Simulation summary

Ti3P-type Ta3Ge
functional: PBEsol
magnetic moment per atom: 0.00 Bohr magnetons per atom

cubic perovskite barium ruthenate (Pm-3m, no. 221)
functional: r2SCAN
heat of formation: -2.02 eV/atom

carbon dioxide(210) slab (Pa-3, no. 205)
functional: r²SCAN+rVV10
specific surface energy: 0.15 J m-2

NaIrSe2(10-13) slab (P-3m1, no. 164)
functional: r²SCAN+rVV10
specific surface energy: 0.83 J m-2